First-principles data

compound, system, method, remark, d_TS(Hf–O) of the bond formed in the reaction [angstrom], d_TS(N–Hf) of the bond formed in the reaction [angstrom], Hf–N separation at the saddle point for the bond that breaks [angstrom], TS imaginary frequency (lower bound) [cm^-1]
monoclinic HfO₂(-111) hydroxylated to 2.3 OH/nm² at terminal sites and 2.3 OH/nm² at bridging sites, "reaction Hf(NEtMe)4 → Hf(NEtMe)3* + NEtMe* (with further changes of bonds; Hf(NEtMe)4 = tetrakis(ethylmethylamido)hafnium), A = 1.31 nm² per cell", r2SCAN+rVV10, crowded by its periodic images, 2.15, 2.25, 3.18, 38